DFT results

trigonal Na7HgIn9Se18 (P312) by r²SCAN+rVV10 -> density 5.56 g/cm³, energy above competing phases 15 meV/atom, cohesive energy 3.23 eV/atom
hexagonal Sc6AgPb (P-6m2) by DFT (r2SCAN) -> density 5.34 g/cm³, energy above competing phases 55 meV/atom, cohesive energy 3.95 eV/atom, states at Fermi level 0.72 per eV per atom